Calculated properties

When InTe (tetragonal, I4/mcm) is measured, the hole mass is 0.26 m_e. When indium monotelluride (R-3m) is calculated with r²SCAN, the maximum eigenvalue of the hole effective-mass tensor is 1.14 m₀, the DOS effective mass md* for holes is 0.51 m₀, the vertical energy spacing from the valence band edge to the next band below is 1.04 eV, the minimum splitting between the top two valence bands near the VBM is 0.95 eV and the larger of the average electron and hole effective masses is 0.29 m₀.
When silver tetrachloroaurate (C2/c) is calculated with r²SCAN, the maximum eigenvalue of the hole effective-mass tensor is 3.81 m₀, the vertical energy spacing from the valence band edge to the next band below is 0.22 eV, the minimum CB to CB+1 separation ΔE_min around the CBM is 0.25 eV, the minimum splitting between the top two valence bands near the VBM is 0.12 eV, the maximum electron or hole effective mass over all directions (r2SCAN) is 4.25 m₀ and the heavier of the conduction- and valence-band density-of-states masses with the r²SCAN functional is 1.82 m₀.
When Sr3Mn4Hg2P6 (C2/m) is calculated with r2SCAN+rVV10, the maximum eigenvalue of the hole effective-mass tensor is 1.59 m₀, the vertical energy spacing from the valence band edge to the next band below is 0.22 eV, the minimum CB to CB+1 separation ΔE_min around the CBM is 0.00 eV, the minimum splitting between the top two valence bands near the VBM is 0.05 eV, the absolute CBM offset between spin channels is 0.00 eV and the splitting between the spin-up and spin-down valence band maxima is 0.00 eV.
When TlAlTiO4 (Imm2) is calculated with r²SCAN, the maximum eigenvalue of the hole effective-mass tensor is 46.39 m₀, the vertical energy spacing from the valence band edge to the next band below is 0.37 eV, the minimum CB to CB+1 separation ΔE_min around the CBM is 0.58 eV and the minimum splitting between the top two valence bands near the VBM is 0.05 eV.
We ran r²SCAN on CaMn2As2 (P6_3/mmc) and found that its maximum eigenvalue of the hole effective-mass tensor is 1.24 m₀, its vertical energy spacing from the valence band edge to the next band below is 0.00 eV, its minimum CB to CB+1 separation ΔE_min around the CBM is 0.25 eV and its minimum splitting between the top two valence bands near the VBM is 0.00 eV.
We ran r²SCAN on β-cristobalite silicon dioxide (Fd-3m) and found that its maximum eigenvalue of the hole effective-mass tensor is 1.79 m₀, its vertical energy spacing from the valence band edge to the next band below is 1.01 eV, its minimum CB to CB+1 separation ΔE_min around the CBM is 3.54 eV, its minimum splitting between the top two valence bands near the VBM is 0.00 eV, its absolute CBM offset between spin channels is 0.00 eV and its splitting between the spin-up and spin-down valence band maxima is 0.00 eV.
When K2RhInH6 (Fm-3m) is calculated with r²SCAN, the maximum eigenvalue of the hole effective-mass tensor is 0.08 m₀, the vertical energy spacing from the valence band edge to the next band below is 2.03 eV, the minimum CB to CB+1 separation ΔE_min around the CBM is 0.00 eV, the minimum splitting between the top two valence bands near the VBM is 1.93 eV and the electron Fermi surface complexity factor is 67.9.
When LiHf2N3 (Cmce) is calculated with r²SCAN, the maximum eigenvalue of the hole effective-mass tensor is 2.016 m₀ and the vertical energy spacing from the valence band edge to the next band below is 0.15 eV.
When chromium selenide bromide (Pmmn) is calculated with r2SCAN+rVV10, the maximum eigenvalue of the hole effective-mass tensor is 4.85 m₀, the vertical energy spacing from the valence band edge to the next band below is 0.25 eV, the minimum CB to CB+1 separation ΔE_min around the CBM is 0.00 eV and the minimum splitting between the top two valence bands near the VBM is 0.14 eV.
We ran r²SCAN on PbCuAsO4 (P-1) and found that its maximum eigenvalue of the hole effective-mass tensor is 30.08 m₀, its vertical energy spacing from the valence band edge to the next band below is 0.58 eV, its minimum CB to CB+1 separation ΔE_min around the CBM is 1.02 eV and its minimum splitting between the top two valence bands near the VBM is 0.41 eV.
We ran r²SCAN on PbSb2S4 (R-3m) and found that its maximum eigenvalue of the hole effective-mass tensor is 0.69 m₀, its vertical energy spacing from the valence band edge to the next band below is 1.10 eV, its minimum CB to CB+1 separation ΔE_min around the CBM is 0.71 eV, its minimum splitting between the top two valence bands near the VBM is 0.67 eV and its maximum electron or hole effective mass over all directions (r2SCAN) is 5.08 m₀.
When cubic cesium silver antimony bromide is calculated with r2SCAN+rVV10, the maximum eigenvalue of the hole effective-mass tensor is 0.36 m₀, the vertical energy spacing from the valence band edge to the next band below is 1.18 eV, the minimum CB to CB+1 separation ΔE_min around the CBM is 2.17 eV and the minimum splitting between the top two valence bands near the VBM is 1.08 eV.